Calculated properties

formula, symmetry, case, theory, remark, ¹¹⁵In isotropic hyperfine constant [MHz], ¹¹⁵In dipolar hyperfine coupling T (A∥ = A_iso + 2T) [MHz]
Ge, -, "In–vacancy pair, at the measured lattice, charge 0, spin 1/2, about C2h symmetry, nucleus: In with 6 Ge at 2.87 to 2.90 Å, part of the defect, 2.87 Å from the atom with the most spin", r2SCAN on HSE06 geometries, probably depends on the cell's size; sensitive to the k-mesh; the isotropic part lacks core polarization; in a test radical the isotropic part was over 25% off the all-electron value, -100, -6.01
cubic In2O3, -, "complex formed by Al on the In site and N on the O site, charge 0, spin 1/2, on the In site with 6 O at a mean 2.18 Å, about C1 symmetry, nucleus: In with 5 O at 2.11 to 2.22 Å and 1 N at 2.47 Å, 2.47 Å from the atom with the most spin", PBEsol on HSE06 geometries, the isotropic part lacks core polarization, -120, 15.4
monoclinic HfO2, "P21/c, #14", "complex formed by C on the O site and In on the Hf site, charge 0, spin 1/2, on the O site with 3 Hf at a mean 2.08 Å, about C1 symmetry, nucleus: In with 5 O at 2.05 to 2.42 Å and 1 C at 2.10 Å, part of the defect, 2.1 Å from the atom with the most spin", HSE06, the isotropic part lacks core polarization, -361, 6.89